Calculations on BeZr [Cmcm, no. 63] with DFT-PBEsol yield a lowest zone-centre optic mode frequency (negative when imaginary) of 146.2 cm-1.